Simulation summary

Crystal; Symmetry; System; Method; Result
monoclinic intermetallic NiRhBi4; P2/m; (110) face, sites: 2; the study of adsorption in the RPA (on RPBE's orbitals and structures); energy of OH on one atom less that at its best other site, in the RPA 0.21 eV
SnGe2Si; I-42d; temperature: 300, doping: 20; DFT-r2SCAN; "complexity factor with 10²⁰ electrons per cm³ at 300 K 11.4; ratio of the best axis's peak power factor with electrons at 300 K to the worst axis's at that doping 1.5; complexity factor with 10²⁰ holes per cm³ at 300 K 2.8; ratio of the best axis's peak power factor with holes at 300 K to the worst axis's at that doping 1.1"
Li4MgSi2; R-3m; -; r2SCAN+rVV10; "shear modulus 27 GPa; Young's modulus 68 GPa"
triclinic HfAg2I2Cl4; P-1; -; r2SCAN+rVV10; energy of formation -1.2 eV/atom
monoclinic TlSr2Cl5 (thallium strontium chloride); P21/c; (010) face; r2SCAN+rVV10; ionization energy 7.2 eV
orthorhombic Ba3Ge4Se; Pnma; -; DFT-HSE06; "theoretical least direct gap 1.47 eV; theoretical band gap with spin-orbit coupling 1.47 eV"
cubic intermetallic LiTaIrGa; F-43m; -; evGW0 from r2SCAN; least direct gap by evGW0 1.97 eV
Mg2CdBe2Te5; Cc; -; DFT-HSE06; "theoretical least direct gap 3.12 eV; theoretical band gap with spin-orbit coupling 2.83 eV"
hexagonal Ti2AgC (titanium silver carbide); P63/mmc; -; DFT-r2SCAN; energy of formation -0.5 eV/atom
Al2MnO4 spinel; -; -; r2SCAN+U+rVV10; volume 10 Å³/atom
monoclinic ScSb5O14; P21; -; DFT-r2SCAN; net moment 0.0 μB/atom
rhombohedral V2In2N (vanadium indium nitride); R-3m; -; DFT-r2SCAN; "density 7.19 g/cm³; energy above competing phases 94 meV/atom; cohesive energy 4.35 eV/atom; states at Fermi level 0.25 per eV per atom"